First-principles data

formula, functional, remark, result
HCO adsorbed on the Ir(111) surface, optB88-vdW//rev-vdW-DF2, the same calculation in rev-vdW-DF2 missed its lab check, "ΔE_f (vs. CH4(g), H2O(g), H2(g)) 1.09 eV"
B2 on Al/Ni-terminated NiAl(110), rev-vdW-DF2, this method missed its lab check; the surface itself rearranges, ΔE_form (ref. BH3(g) and H2(g)) -0.77 eV